Calculated properties

HISS run on Nb2W2S3Se5 in Pm, I substituting for Se (site 1 of 5), 1 in 10 finished: electronic density of states near the Fermi level (within about 0.4 eV) = 0.269 states/eV per atom
HISS run on Pd₃AuBi₂Sb₆ in R3̄, no. 148, point defect Pb(Bi), 1 out of 8 finished: electronic density of states near the Fermi level (within about 0.4 eV) = 0.333 states/eV per atom
HSE run on niobium digermanide in P3₂12, no. 153, point defect Cd(Ge), 1 out of 18 finished: electronic density of states near the Fermi level (within about 0.4 eV) = 0.276 states/eV per atom
LAK run on YPd₂Al in P6₃/mmc, no. 194, neutral point defect Al(Y), 32-atom supercell finished: electronic density of states near the Fermi level (within about 0.4 eV) = 0.492 states/eV per atom
r²SCAN run on Sr₉In₃O₂ in P3̄m1, no. 164, point defect Ba(Sr) (12-fold site), 1 out of 18 finished: electronic density of states near the Fermi level (within about 0.4 eV) = 0.767 states/eV per atom
LDA run on K₃Mn₂O₈ in R3̄m, no. 166 finished: electronic density of states near the Fermi level (within about 0.4 eV) = 0.467 states/eV per atom, degree of spin polarisation around EF = 55.06 %, largest atomic spin magnetic moment = 0.418 μB
HSEsol run on La₂AgCu₃As₄ in C222, no. 21, point defect Ge(As) (site 2 of 3), 1 out of 12 finished: electronic density of states near the Fermi level (within about 0.4 eV) = 0.138 states/eV per atom
r2SCAN+rVV10 run on Ti₂WSeTe₅ in Cm, no. 8 finished: electronic density of states near the Fermi level (within about 0.4 eV) = 0.685 states/eV per atom
GGA-PBEsol run on TiMn₂Co₆As₆ in R3̄, no. 148 finished: electronic density of states near the Fermi level (within about 0.4 eV) = 0.815 states/eV per atom, degree of spin polarisation around EF = 1.91 %, largest atomic spin magnetic moment = 2.938 μB, E_mix (ref. TiCo₂As₂ and MnCo₂As₂, both P3̄m1) = 11.30 meV atom⁻¹
WC run on auricupride (AuCu₃), point defect In(Au), 1 out of 8 finished: electronic density of states near the Fermi level (within about 0.4 eV) = 0.312 states/eV per atom
r2SCAN+rVV10 run on Fe₃Co₄ in R3̄m, no. 166 finished: electronic density of states near the Fermi level (within about 0.4 eV) = 0.465 states/eV per atom, degree of spin polarisation around EF = -48.03 %, largest atomic spin magnetic moment = 3.053 μB
GGA-PBEsol run on Ti₃Pt₄Si₄ in C2/m, no. 12, point defect Ga(Si) (next to 6 Pt and 3 Ti), 1 out of 12 finished: electronic density of states near the Fermi level (within about 0.4 eV) = 0.550 states/eV per atom
LDA run on Al₄NPAs₂ in Pmm2, no. 25, point defect S(N), 1 out of 4 finished: electronic density of states near the Fermi level (within about 0.4 eV) = 0.088 states/eV per atom
r²SCAN run on ErPdCu₄ in F4̄3m, no. 216, point defect Zn(Pd), 1 out of 4 (remark: doubtful: the cells may be in different spin or electronic states, so their differences needn't come from the stated change) finished: electronic density of states near the Fermi level (within about 0.4 eV) = 0.593 states/eV per atom, degree of spin polarisation around EF = -23.09 %, total spin magnetic moment of the cell = 12.37 μB, largest atomic spin magnetic moment = 2.988 μB
mBEEF run on MgHfPtPd in F4̄3m, no. 216 finished: electronic density of states near the Fermi level (within about 0.4 eV) = 0.507 states/eV per atom
r²SCAN run on YCu2O4 in C2/c, Ag substituting for Cu, 1 in 8 finished: electronic density of states near the Fermi level (within about 0.4 eV) = 0.155 states/eV per atom, degree of spin polarisation around EF = 57.60 %, total spin magnetic moment of the cell = 4 μB, largest atomic spin magnetic moment = 0.582 μB